Compound	Symmetry	System	Method	Remark	Result
cubic diamond (C)	-	substitutional silver dopant (AgC), total magnetic moment 2 μB for q = -1 and 1 μB for q = -2	r²SCAN	the spin is unsure; this method missed its lab check	trap level Et − Ev (−/2−) 3.92 eV; trap depth Ec − Et (−/2−) 0.44 eV
CdF2 (bulk)	Fm-3m	etch reaction CdF2(s) + H2(g) → CdHF(g) + HF(g)	rev-vdW-DF2//r²SCAN+rVV10	only r2SCAN+rVV10 has a lab check's verdict	overall reaction energy per removed atom 2.46 eV
heavily gallium-doped InP (F-43m, 1.2×10²¹ dopant atoms/cm³ on 6.25% of the indium sites)	-	ordered neutral dopants, r2SCAN+rVV10 lattice parameters of the pristine host, spin-orbit coupling neglected	TASK on r²SCAN geometries	not checked against measurements	doped-to-undoped conduction band velocity ratio at the filling level for one electron per dopant, corrected for supercell band folding 1; unfolded conduction-band spectral weight at the Fermi level expected for one electron per dopant 95 %; relative Ga weight in conduction-band states at the one-electron-per-dopant filling level 5.7 %; replaced-atom character of the undoped conduction band at the energy corresponding to a filling of one electron per dopant 3.3 %
wurtzite GaN	P63mc	Li on Ga's site next to Mg on Ga's site, in its lowest form at each charge	DD-r²SCAN	the pair may not be bound; not checked against measurements	trap level Et − Ev (−/2−) 1.31 eV; pressure coefficient of ε(-1/-2) − EV -4 meV/GPa; shift per unit pressure of the (-1/-2) trap depth measured from the conduction band edge, EC − ET 42 meV/GPa
non-crystalline In-Zn oxide of metal composition In:Zn = 1:2	-	In atom (bonded to 5 O; 2.68 Å from the defect) at interstitial H (charge +1; as a hydroxyl; nearest metals Zn at 2.4 Å, Zn at 2.5 Å, In at 2.7 Å, In at 2.7 Å and Zn at 3.0 Å)	r²SCAN	not checked against measurements; a learned potential made the glass; without the cell's charged background, about 0.2 eV higher per unit of positive charge; with the core hole its sign may differ	In 1s BE shift (initial state only) vs. mean In BE of the defect-free film 0.24 eV; initial-state ΔBE(In 1s) vs. the same atom without the defect -0.03 eV
the reaction MoO2F2* + Zn* → MoO2F* + ZnF* on Mo(110) precovered with 14.3 Zn per nm²	-	1.12 nm² cell	RPBE//rev-vdW-DF2	the clean surface's value is doubtful; the barrier may be too low, as DFT didn't follow the whole path; only an estimate, as no saddle converged	ΔEa,app (covered − clean), with gas-phase reference states 3.01 eV
bixbyite In2O3	-	molybdenum–zinc complex (MoIn–ZnIn), minimum-energy configuration at every charge state	HSE	the supercell may bias an open shell's anisotropy; not checked against measurements	(+2/+1) charge transition level above the VBM at -1.5% hydrostatic volume change 1.932 eV; (+2/+1) charge transition level above the VBM at +1.5% hydrostatic volume change 1.993 eV; (+2/+1) transition level above the valence band maximum under -2% biaxial (001) in-plane strain, for the lowest-energy orientation 1.909 eV; (+2/+1) transition level above the valence band maximum under +2% biaxial (001) in-plane strain, for the lowest-energy orientation 2.019 eV; (+2/+1) charge transition level above the VBM at -1% strain under uniaxial stress along [110], most favorable defect orientation 1.954 eV; (+2/+1) charge transition level above the VBM at +1% strain under uniaxial stress along [110], most favorable defect orientation 1.985 eV
Ir/o-ZrO2/Ir stack in short circuit ((001)-oriented Pca2_1 film, (110)-oriented metal)	-	8 cation planes thick, fcc Ir strained to fit the film, abrupt single-domain model, polarization counted from cubic fluorite, polarized from bottom to top, with one O moved from the film's outermost layer into the electrode at the bottom interface, one per 80 Å², neutral cell, planes counted from the interface that the polarization points away from	r²SCAN+rVV10	not checked against measurements	defect-induced band-edge shift in cation plane 1 (referenced to EF) 0.00 eV; defect-induced band-edge shift in cation plane 2 (referenced to EF) -0.05 eV; defect-induced band-edge shift in cation plane 3 (referenced to EF) -0.03 eV; defect-induced band-edge shift in cation plane 4 (referenced to EF) -0.02 eV; defect-induced band-edge shift in cation plane 5 (referenced to EF) -0.02 eV; defect-induced band-edge shift in cation plane 6 (referenced to EF) -0.01 eV
transformation of H2O2 plus Si(OH)2(NHSiH3)2 into SiH3(NH2) plus Si(OH)2(OOH)(NHSiH3) under aqueous conditions	-	undissociated solutes at 1 mol L⁻¹ in pure water, no explicit solvent molecules	PBE0-D3(BJ)/SMD//B3LYP-D4	checked against only a few measurements	free energy of reaction ΔGr (T = 25 °C) -9.1 kJ/mol
low-density amorphous structure of InGaZnO4 at 5.24 grams per cubic centimetre	-	In atom (bonded to 5 O; 3.49 Å from the defect) at an O vacancy with one H 2.5 Å away (charge -1; as H on metal; the missing O was bonded to 1 In and 2 Zn; the metals nearest to the vacant site are Zn at 1.2 Å, In at 1.9 Å, Zn at 2.8 Å, Ga at 3.1 Å and Ga at 3.4 Å)	r²SCAN	not checked against measurements; a learned potential made the glass; metals trap two of the electrons, and in HSE06 such forms are almost never as stable as charge +1; without the cell's charged background, about 0.2 eV higher per unit of positive charge; with the core hole its sign may differ	In 1s BE shift (initial state only) vs. mean In BE of the defect-free film 0.30 eV; initial-state ΔBE(In 1s) vs. the same atom without the defect -0.20 eV
HfO2	Pca21	carbon–zirconium complex (CO–ZrHf), charge +1, spin 1/2, on the O site with 4 Hf at a mean 2.18 Å, about C1 symmetry, nucleus: C with 1 O at 1.43 Å, 3 Hf at 2.22 to 2.52 Å and 1 Zr at 2.25 Å, part of the defect and with the most spin	r²SCAN on HSE06 geometries	the electron may be partly the host's own; in a test radical the isotropic part was over 25% off the all-electron value	A_iso(¹³C) 115 MHz; dipolar ¹³C hyperfine coupling constant T (A∥ = a_iso + 2T) 65.0 MHz
H2* + O* → OH* + H* step on the Si-terminated (110) facet of Mo5Si3	-	-	harmonic transition-state theory on rev-vdW-DF2	this method missed its lab check on barriers; DFT didn't follow the whole path	common logarithm of the rate constant of the forward reaction in s⁻¹ per site, at 200 °C and unit coverages 0.1; common logarithm of the rate constant of the forward reaction in s⁻¹ per site, at 300 °C and unit coverages 1.7; common logarithm of the rate constant of the forward reaction in s⁻¹ per site, at 400 °C and unit coverages 2.8; common logarithm of the rate constant of the back reaction in s⁻¹ per site, at 300 °C and unit coverages 3.3
SiH3N(CH3)2* → SiH2N(CH3)2* + H* on Cl-precovered, Si-terminated tetragonal MoSi2(112) (8.1 Cl/nm²)	-	slab cell with a surface area of 1.24 nm²	harmonic transition-state theory on RPBE//rev-vdW-DF2	the surface itself rearranges; the layer has a lower arrangement that the search missed; the saddle has no imaginary mode on a rigid slab; may include a further rebuilding of the surface; may be too fast, as any rise to the separated fragments isn't counted; the reactant is unbound in this method, so this means little	log10 of the forward rate constant in s⁻¹ at 200 °C -9.4; log10 of the forward rate constant in s⁻¹ at 300 °C -5.8; log10 of the forward rate constant in s⁻¹ at 400 °C -3.2
Cu(P(CH3)3)(acac) adsorbed on Al-terminated θ-CuAl2(001) precovered with 1.6 acac per nm²	-	1.83 nm² cell, acac: acetylacetonate	RPBE//rev-vdW-DF2	the same calculation in rev-vdW-DF2 missed its lab check on clean surfaces; the surface itself rearranges; an adsorbed state may be short-lived; it may split as it lands	ΔE_ads (negative for stable adsorption) -0.98 eV
amorphous indium gallium zinc oxide with an atomic ratio of In:Ga:Zn = 4:1:1	-	In atom (with a share of the trapped electrons; neighbours O at 2.05, 2.19, 2.28 and 2.47 Å; nearest metal In at 2.89 Å; 5.79 Å from the defect) at interstitial H (charge -1; as a hydroxyl; nearest metals In at 2.6 Å, In at 2.7 Å, In at 2.8 Å, Zn at 3.2 Å and In at 3.2 Å)	r²SCAN ΔSCF	not checked against measurements; a learned potential made the glass; it may ionize in a larger cell; metals trap two of the electrons, and in HSE06 such forms are almost never as stable as charge +1; without the cell's charged background, about 0.2 eV higher per unit of positive charge	In 3d core-level binding energy shift relative to the In average in the defect-free film -0.68 eV
short-circuited bottom SrRuO3(001) (SrO-terminated) / tetragonal P4mm PbTiO3(001) / top Ir(001) capacitor	-	17 cation planes, TiO2-terminated, cubic perovskite SrRuO3 and fcc Ir electrodes strained to the film, abrupt single-domain model, P down after spontaneous switching from P up	RPBE on r²SCAN+rVV10 geometries	the same calculation in HSE06 missed its lab check; carriers spilled into the film in r2SCAN+rVV10, so barriers and fields reflect a pinned band edge, not the interface	conduction-band offset from the electrode Fermi level (P away from the interface) 0.40 eV; electron injection barrier at the electrode to which the polarization points -0.27 eV; p-type Schottky barrier with polarisation pointing away from the interface 1.33 eV; depth of the valence-band maximum below the electrode Fermi level (P toward the interface) 2.00 eV